Simulation summary

| crystal | symmetry | system | functional | remark | result |
|---|---|---|---|---|---|
| MoRu3 | P-6m2 | - | r²SCAN | - | rms displacement of Mo along c at 298 K 0.063 Å; u_rms,⊥c(Mo, 298 K) 0.067 Å; rms displacement of Ru along c at 298 K 0.058 Å; u_rms,⊥c(Ru, 298 K) 0.054 Å |
| InIrO4 | P21/c | - | r²SCAN | without LO-TO splitting | highest phonon wavenumber at q = 0 (without LO–TO splitting) 715 cm^-1 |
| ZnIn3AsTe4 | P1 | holes | HSE06 + spin-orbit coupling | - | absolute Seebeck coefficient S(T = 600 K) at doping level N = 1e+18 cm⁻³ 549 μV K⁻¹; absolute Seebeck coefficient S(T = 600 K) at doping level N = 1e+19 cm⁻³ 353 μV K⁻¹; absolute Seebeck coefficient S(T = 600 K) at doping level N = 1e+20 cm⁻³ 172 μV K⁻¹; absolute Seebeck coefficient S(T = 600 K) at doping level N = 1e+21 cm⁻³ 55 μV K⁻¹ |
| β-HfB2O5 | - | - | r²SCAN | without LO-TO splitting | highest phonon wavenumber at q = 0 (without LO–TO splitting) 1153 cm^-1 |
| CuAl5Se8 | C2 | - | r²SCAN | - | refractive index for light polarized at θ = 21° from z and φ = 180° from x 2.423; refractive index for light polarized at θ = 69° from z and φ = 0° from x 2.432; n_b 2.435 |
| Zr6ON | R-3 | - | r²SCAN | - | Drude plasma energy 2.5 eV; rms Fermi velocity 0.29 ×10⁶ m/s; density of states at the Fermi level for both spins 0.54 per eV per atom; dimensionless electron–phonon coupling (EPC) strength λ 0.35; transport electron-phonon coupling constant 0.36; phonon energy at which the cumulative transport electron-phonon coupling reaches half its total 20 meV |
| honeycomb layered Na3Co2SbO6 | - | - | r2SCAN+U | - | RMS atomic displacement (Na, a axis, 298 K) 0.099 Å; square root of the b-axis mean-square displacement of Na at 298 K 0.095 Å; rms displacement of Na along c at 298 K 0.092 Å; RMS atomic displacement (Co, a axis, 298 K) 0.065 Å; square root of the b-axis mean-square displacement of Co at 298 K 0.064 Å; rms displacement of Co along c at 298 K 0.079 Å |
| Mg2B24C | P-4n2 | conduction electrons | r2SCAN + spin-orbit coupling | - | absolute Seebeck coefficient S(T = 900 K) at doping level N = 1e+18 cm⁻³ -628 μV K⁻¹; absolute Seebeck coefficient S(T = 900 K) at doping level N = 1e+19 cm⁻³ -431 μV K⁻¹; absolute Seebeck coefficient S(T = 900 K) at doping level N = 1e+20 cm⁻³ -244 μV K⁻¹; absolute Seebeck coefficient S(T = 900 K) at doping level N = 1e+21 cm⁻³ -107 μV K⁻¹ |
| IrBiP | P21/c | at 300 K | r²SCAN | - | phonon frequency below which 50% of the heat is carried 59 cm^-1; phonon frequency below which 90% of the heat is carried 104 cm^-1 |
| spinel CdCr2O4 | Fd-3m | - | r2SCAN+U | - | magnetic moment 0.86 μB/atom |
| TaRhGe | Pnma | mobile holes (h⁺) | r2SCAN + spin-orbit coupling | The undoped crystal's own electrons and holes change the coefficient by 10 μV/K or more up to 10²¹ per cm³ at 300 K, up to 10²¹ at 600 K and up to 10²¹ at 900 K, and the second set's often at heavier doping and lower temperature too. Those values hang on the overlap, and on giving electrons and holes the same relaxation time. HSE06 gives these bands no gap | absolute Seebeck coefficient S(T = 900 K) at doping level N = 1e+18 cm⁻³ 4 μV K⁻¹; absolute Seebeck coefficient S(T = 900 K) at doping level N = 1e+19 cm⁻³ 4 μV K⁻¹; absolute Seebeck coefficient S(T = 900 K) at doping level N = 1e+20 cm⁻³ 6 μV K⁻¹; absolute Seebeck coefficient S(T = 900 K) at doping level N = 1e+21 cm⁻³ 24 μV K⁻¹ |
| CaCuSF | P4/nmm | - | r²SCAN | - | phonon contribution to the Helmholtz free energy (T = 50 K) 37 meV per atom; phonon contribution to the Helmholtz free energy (T = 100 K) 34 meV per atom; phonon contribution to the Helmholtz free energy (T = 200 K) 18 meV per atom; phonon contribution to the Helmholtz free energy (T = 298 K) -8 meV per atom; phonon contribution to the Helmholtz free energy (T = 600 K) -130 meV per atom; phonon contribution to the Helmholtz free energy (T = 1000 K) -351 meV per atom |